Calculated properties

r2SCAN+rVV10 predicts that polar orthorhombic ZrO2 (space group 29) with cation-site Er at 6.25% and compensating O vacancies on 1.56% of the O sublattice (clamped to the polar phase's (111) plane at -2% biaxial strain, in its own lowest orientation, one quasi-random Zr30Er2O63 cell) has a mean qB(Er) of 2.19 e, a mean qB(Zr) of 2.68 e and a mean qB(O) of -1.35 e.
DFT-r2SCAN gives an In atom (bonded to 4 O and 1 H; to 6 O without the defect; 1.95 Å from the defect) at an O vacancy holding two H (charge 0; as two H on metals; the missing O was bonded to 2 In and 1 Ga; nearest metals Ga at 1.9 Å, In at 2.0 Å, In at 2.1 Å, In at 3.4 Å and In at 3.8 Å) in amorphous indium-gallium oxide (2:1 In:Ga) (remark: such values missed their lab check, which had only other elements; a learned potential made the glass; the structure isn't a minimum in HSE06; includes a lasting rearrangement of the glass) a ¹¹⁵In NMR quadrupolar coupling parameter C_Q of -273 MHz and an asymmetry parameter of the nuclear quadrupole interaction of 0.25.
DFT-r2SCAN predicts that wz-GaN:Be,Hf with 16.7% Be and 16.7% Hf as percentages of all cation sites (stress-free, one quasi-random Ga32Be8Hf8N48 cell, uniform polarization reversal through the layered hexagonal structure) (remark: not checked against measurements) has an energy barrier for polarization reversal of 298.4 meV per formula unit, an energy of the switched state relative to the initial state, with the dopant sites unchanged of -1.0 meV per formula unit and a ½ΔP on switching, c-axis component of 124.8 μC/cm2.
PBEsol (partly with r2SCAN force constants) + T-matrix and Boltzmann transport gives a Fe-on-Al substitution in zinc-blende aluminum antimonide (neutral, 5 unpaired electrons, 1e20 defects/cm³) (remark: the same calculation in r2SCAN missed its lab check; leaves out scattering by the defect's spin or reorientation) a mean phonon-defect scattering rate τ⁻¹ at 0.5 THz from the mass perturbation VM alone of 0.0049 ns⁻¹, a mean phonon-defect scattering rate τ⁻¹ at 1 THz from the mass perturbation VM alone of 0.12 ns⁻¹, a mean phonon-defect scattering rate τ⁻¹ at 1.5 THz from the mass perturbation VM alone of 2.2 ns⁻¹, a mean phonon-defect scattering rate τ⁻¹ at 2 THz from the mass perturbation VM alone of 4.6 ns⁻¹ and a mean phonon-defect scattering rate τ⁻¹ at 3 THz from the mass perturbation VM alone of 1.2 ns⁻¹.
HSE06 on r2SCAN geometries predicts that a Ga atom (bonded to 4 O; 2.93 Å from the defect) at interstitial H (charge -1; as H on metal; nearest metals Zn at 1.7 Å, In at 1.8 Å, Ga at 2.8 Å, Ga at 2.9 Å and Ga at 3.4 Å) in amorphous multicomponent oxide with In, Ga and Zn cations in a mole ratio of 1:4:1 (remark: such values missed their lab check; a learned potential made the glass; usually not the lowest form at this charge; the sign means little, as η is near 1) has a gallium-71 quadrupolar coupling C_Q of 18.1 MHz.
DFT-HSE06 gives substitutional Te paired with substitutional Ga in diamond cubic silicon (Fd-3m) (charge 0, spin 1/2, about C3v symmetry, nucleus: Si with 3 Si at 2.33 to 2.34 Å and 1 Te at 2.62 Å, with the most spin, mean of 3 alike) (remark: the cell is far too small for this state; sensitive to the k-mesh; the isotropic part lacks core polarization) a ²⁹Si isotropic hf coupling (Axx + Ayy + Azz)/3 of -9.34 MHz and an A_dip(²⁹Si) (A∥ = A_iso + 2A_dip) of -7.88 MHz.
DFT-r2SCAN gives an O atom (bonded to 2 Ga and 1 Zn; 3.68 Å from the defect) at interstitial H (charge -1; as H on metal; nearest metals Zn at 1.6 Å, Ga at 1.9 Å, Ga at 2.9 Å, Ga at 2.9 Å and Ga at 3.0 Å) in amorphous Ga-Zn oxide (Ga:Zn = 2:1) (remark: not checked against measurements; a learned potential made the glass; usually not the lowest form at this charge; without the cell's charged background, about 0.2 eV higher per unit of positive charge; with the core hole its sign may differ) an initial-state O 1s binding energy relative to the average for oxygen in the defect-free film of -0.38 eV and an O 1s binding energy shift without final-state effects, relative to the same atom in the absence of the defect of -0.08 eV.
HSE06 at r2SCAN's lattice gives a N-on-O substitution paired with a C-on-O substitution in alpha-aluminum oxide (charge +2, C1 symmetry) a C–N bond length at the defect of 1.410 Å.
G0W0@ωB97X-D3(BJ)//ωB97X-D3(BJ) predicts that gaseous LaCl2(NiPr2) (name: dichloro(diisopropylamido)lanthanum) (remark: not checked against measurements) has an ionisation energy of occupied level 13, counted from the highest, degenerate levels grouped of 16.1 eV, an ionisation energy of occupied level 14, counted from the highest, degenerate levels grouped of 16.9 eV, an ionisation energy of occupied level 15, counted from the highest, degenerate levels grouped of 18.3 eV, an ionisation energy of occupied level 16, counted from the highest, degenerate levels grouped of 20.0 eV, an ionisation energy of occupied level 17, counted from the highest, degenerate levels grouped of 22.5 eV and an ionisation energy of occupied level 18, counted from the highest, degenerate levels grouped of 22.7 eV.
r2SCAN with HSE06 band edges predicts that a Si-on-Ba substitution in rhombohedral BTO (R3m) (remark: a further charge may be stable) has a highest stable defect charge state of 2 e and a lowest stable charge state of 0.00 e.
harmonic transition-state theory on rev-vdW-DF2 predicts that RuCl2(CO)3* → RuCl(CO)3* + Cl* on Ru(0001) precovered with 7.9 O/nm² (1.02 nm² cell) (remark: this method missed its lab check on clean surfaces' barriers; the barrier may be too high, as the path starts above the reactants' lowest state; may be too fast, as any rise to the separated fragments isn't counted) has a log10 of the rate constant of the forward reaction in s⁻¹ at 200 °C of 4.4, a log10 of the rate constant of the forward reaction in s⁻¹ at 300 °C of 5.8, a log10 of the rate constant of the forward reaction in s⁻¹ at 400 °C of 6.8 and a log10 of the reactive uptake coefficient at 300 °C, excluding site blocking by the layer of 0.0.
r2SCAN on HSE06 geometries predicts that a Si-on-Zr substitution paired with a La-on-Zr substitution in monoclinic zirconium dioxide (P21/c) (charge 0, spin 1/2, about C1 symmetry, nucleus: Si with 4 O at 1.63 to 1.69 Å, part of the defect, 3.07 Å from the atom with the most spin) (remark: a lower, rearranged state exists; the isotropic part lacks core polarization) has a ²⁹Si isotropic hf coupling (Axx + Ayy + Azz)/3 of 10.7 MHz and an A_dip(²⁹Si) (A∥ = A_iso + 2A_dip) of -0.37 MHz.
DFT-HSE06 predicts that substitutional Pt in diamond-cubic germanium (at the measured lattice, charge +1, spin 1/2, about C3v symmetry, nucleus: Ge with 4 Ge at 2.44 to 2.46 Å, 4.05 Å from the atom with the most spin, mean of 3 alike) (remark: sensitive to the k-mesh) has a Voronoi atomic spin population ρ of 0.037 electrons, a s-projected spin magnetization within the atom's PAW sphere of 0.006 electrons, a PAW-sphere p spin population of the atom of 0.017 electrons and an integrated d spin density inside the atomic PAW sphere of 0.001 electrons.
ωB97M-V//ωB97X-D3(BJ) gives the formation of Al(CH2)(CH3)Cl and HF from Al(CH3)2Cl and a free F atom via gas-phase abstraction an enthalpy of reaction at 298 K of -146.7 kJ/mol, a ΔG of reaction at 100 °C and 1 bar of -152.5 kJ/mol, a ΔG of reaction at 200 °C and 1 bar of -154.6 kJ/mol, a ΔG of reaction at 300 °C and 1 bar of -156.9 kJ/mol and a ΔG of reaction at 400 °C and 1 bar of -159.2 kJ/mol.
G0W0@ωB97X-D3(BJ)//ωB97X-D3(BJ) gives gaseous ZrCpBr2 (name: dibromo(cyclopentadienyl)zirconium) (remark: not checked against measurements) an ionisation energy of occupied level 7, counted from the highest, degenerate levels grouped of 11.5 eV, an ionisation energy of occupied level 8, counted from the highest, degenerate levels grouped of 13.9 eV, an ionisation energy of occupied level 9, counted from the highest, degenerate levels grouped of 14.1 eV, an ionisation energy of occupied level 10, counted from the highest, degenerate levels grouped of 14.5 eV, an ionisation energy of occupied level 11, counted from the highest, degenerate levels grouped of 18.3 eV and an ionisation energy of occupied level 12, counted from the highest, degenerate levels grouped of 18.8 eV.
ωB97M-V/SMD//B3LYP-D4 with no outer waters predicts that aqueous [Pd(C5H7O2)(OH)(H2O)] (square planar, singlet, ligand bound by 2 carbonyl O; ligand, in any protonation state: acetylacetonate) has an E_HOMO of -8.827 eV, a LUMO energy level (E_LUMO, potentially a diffuse state) of 0.441 eV, a ΔG_solv (implicit solvent) of -82.0 kJ/mol and a dipole moment μ of 6.85 D.